First-principles data

Sb cluster of 3 atoms on β-Si$_{3}$N$_{4}$(10-10) carrying 4.5 NH$_{2}$/nm² and 4.5 NH/nm², lowest-energy structure found, unreacted with the surface by GGA-PBEsol (remark: the same calculation in r2SCAN+rVV10 missed its lab check; may include a change of the surface itself) -> energy to detach one atom as an isolated adatom 2.47 eV